Calculated properties

With DFT-PBEsol, we obtain for As4 Bi1 In8 N3 (P3m1, #156) a formation energy per atom of 0.15 eV atom⁻¹.
With DFT-PBEsol, we obtain for Be1 Mg2 Se2 Te1 (P3m1, #156) a formation energy per atom of -0.91 eV atom⁻¹.
Calculations on the lutetium ruthenium gallium carbide LuRu2GaC (Cmcm, #63) with PET-OMat-S (machine-learned potential) yield a formation energy per atom of -0.40 eV atom⁻¹.
With DFT-r2SCAN, we obtain for Hg3 S1 Te3 Zn1 (R3m, #160) a formation energy per atom of -0.26 eV atom⁻¹.
Calculations on LuTe (P-6m2) with DFT (LDA) yield a formation energy per atom of -1.17 eV atom⁻¹.
Calculations on Nb2 S1 Si1 Te1 (P3m1, #156) with PET-OMAD-S (machine-learned potential) (remark: doubtful: it includes the strain energy of another functional's geometry) yield a formation energy per atom of -0.59 eV atom⁻¹.
Calculations on intermetallic ZrCuAl (Imma, #74) with DFT-HSE06 (remark: doubtful: it includes the strain energy of another functional's geometry) yield a formation energy per atom of -0.44 eV atom⁻¹.
With SG4, we obtain for Pb3BeSSe3 (Cm) a formation energy per atom of -0.44 eV atom⁻¹.
Calculations on Cd2 Hg2 Se1 Te3 (P1, #1) with TM (remark: doubtful: it includes the strain energy of another functional's geometry) yield a formation energy per atom of -0.21 eV atom⁻¹.
With MACE-MPA-0 (machine-learned potential), we obtain for As2 Pd4 Sb2 Zr3 (I-42m, #121) a formation energy per atom of -0.67 eV atom⁻¹.
With SCAN, we obtain for NiIrPt4Al8 (P2/m) (remark: doubtful: it includes the strain energy of another functional's geometry) a formation energy per atom of -1.20 eV atom⁻¹.
With WC, we obtain for FePtSe4 (P21/c) (remark: doubtful: it includes the strain energy of another functional's geometry) a formation energy per atom of -0.33 eV atom⁻¹.
Calculations on intermetallic BaBi2 (Fd-3m, #227) with MACE-MPA-0 (machine-learned potential) yield a formation energy per atom of -0.59 eV atom⁻¹.
Calculations on intermetallic Sc3Ag2 (I4/mmm, #139) with PET-OMat-S (machine-learned potential) yield a formation energy per atom of -0.16 eV atom⁻¹.
Calculations on AgBC4As4 (P-43m) with SevenNet-0 (machine-learned potential) yield a formation energy per atom of 1.31 eV atom⁻¹.
With SevenNet-0 (machine-learned potential), we obtain for the zirconium oxide Zr3O (P6322, #182) a formation energy per atom of -1.38 eV atom⁻¹.
With PET-OMat-S (machine-learned potential), we obtain for intermetallic CaLaIrPt (Amm2, #38) a formation energy per atom of -0.75 eV atom⁻¹.
Calculations on As3 B2 Bi1 In2 (Fmm2, #42) with DFT-r2SCAN yield a formation energy per atom of 0.23 eV atom⁻¹.
Calculations on the zirconium scandium aluminum arsenide ZrSc5AlAs2 (Amm2, #38) with DFT-r2SCAN yield a formation energy per atom of -0.81 eV atom⁻¹.
With DFT-PBEsol, we obtain for Cd3ZnS4 (C2/m) a formation energy per atom of -0.52 eV atom⁻¹.
With r2SCAN+SOC, we obtain for intermetallic Lu4Pd5In (P4/mmm, #123) a formation energy per atom of -0.88 eV atom⁻¹.
Calculations on intermetallic Zr3Ti2VPd2 (C2, #5) with DFT-r2SCAN yield a formation energy per atom of -0.25 eV atom⁻¹.
With DFT-r2SCAN, we obtain for intermetallic Ag4PbBi (F-43m, #216) a formation energy per atom of 0.06 eV atom⁻¹.
With SevenNet-0 (machine-learned potential), we obtain for the cesium rubidium rhenium oxide CsRb2ReO4 (P-42c, #112) a formation energy per atom of -1.57 eV atom⁻¹.
With DFT-r2SCAN, we obtain for Au4 B1 Si1 (C2/m, #12) a formation energy per atom of 0.32 eV atom⁻¹.
Calculations on intermetallic Mo3Rh4Ir (Cmm2, #35) with PET-OMat-S (machine-learned potential) yield a formation energy per atom of -0.14 eV atom⁻¹.
Calculations on Mn3TeO6 (R-3) with DFT-PBEsol yield a formation energy per atom of -1.22 eV atom⁻¹.
With DFT-r2SCAN, we obtain for the potassium niobium ruthenium oxide K2NbRuO6 (Fm-3m, #225) a formation energy per atom of -2.09 eV atom⁻¹.
Calculations on aluminum monoselenide (I4/mmm, #139) with DFT-PBEsol yield a formation energy per atom of -0.57 eV atom⁻¹.
With DFT-HSE06, we obtain for the rubidium silver fluoride RbAgF6 (R-3, #148) a formation energy per atom of -1.26 eV atom⁻¹.
With rMS-RPBEl, we obtain for intermetallic Ni2CuIn5 (Imm2, #44) (remark: doubtful: it includes the strain energy of another functional's geometry) a formation energy per atom of 0.02 eV atom⁻¹.
Calculations on the cobalt palladium nickel silicide CoPd2NiSi4 (Pm, #6) with MACE-MPA-0 (machine-learned potential) yield a formation energy per atom of -0.51 eV atom⁻¹.